Calculated properties

[DFT-PBE] rhombohedral Fe17Gd2: theoretical density = 8.17 g/cm³, energy relative to competing phases = 25 meV atom⁻¹, atomisation energy per atom = 4.78 eV per atom, Fermi-level density of states = 1.05 per eV per atom; vs experiment: density 8.024 g/cm³ (Th2Zn17 type, X-ray density)